Computed values

formula	case	theory	remark	result
interstitial Pd atom in amorphous hydrogenated silicon nitride, a-SiN:H, containing 20 at.% H	charge state +1, EF at midgap, averaged over the lowest-energy site of each cell	r²SCAN	not checked against measurements; the glass is a bond-switching model	dissolution energy relative to bulk Pd 2.19 eV; solution energy with a gas-phase Pd atom as reference -1.90 eV
amorphous Si3N4 functionalized with NH2 (4.3/nm²) and NH (4.3/nm²)	etch step (*N)2(*NH)SiF + HF(g) + NH3(g) → (*N)2SiF2 + *NH2 + NH3(g) (HF breaking the Si-N back bond (to *NH), with NH3 as the proton's relay), at the silicon atom that originally has one 1.61 Å Si-F bond and 1.70, 1.78 and 1.82 Å Si-N bonds, losing the 1.70 Å bond, 1.16 nm² per cell	rev-vdW-DF2//r²SCAN+rVV10	not checked against measurements; its edge-sharing tetrahedra may be unusually reactive; one patch of a glass that a learned potential made; one site of one small amorphous model; other bonds change too; the surface is metastable, as it has a lower form	energy of reaction for infinitely separated reactants and products 1.20 eV; relative energy of the adsorbed product state (separated reactants = 0) 1.08 eV; desorption energy E_des of the volatile product 0.12 eV